Calculated properties

1. SrBiSe2F, Ge substituting for Bi in a sheet, 1 in 4: HSE06 calculated gap between filled and empty levels 0.000 eV